Simulation summary

According to DFT-PBEsol, La2FeAlC (P4/mmm) has a transverse acoustic velocity v_T in polycrystalline form of 2.616 km s⁻¹ and a θ_D from the mean sound velocity of 317.3 K.
At the SG4 level, Y substituting for Sr in Sr3Ni4Cu4 (I-42m) (1 in 9) (remark: doubtful: the average over energy may be far from the value at the Fermi level itself, and can even change the other way) shows an electronic DOS in a window of about ±0.4 eV centered on the Fermi energy of 0.519 states/eV per atom.
At the r2SCAN+rVV10 level, Hf-site In (10-fold site) in Hf3Te2 (I4/mmm) (1/15 substitution) shows a ΔE_sub of 0.98 eV.
According to MS-PBEl, ScTi3AsP (Amm2) has an electronic DOS in a window of about ±0.4 eV centered on the Fermi energy of 0.766 states/eV per atom.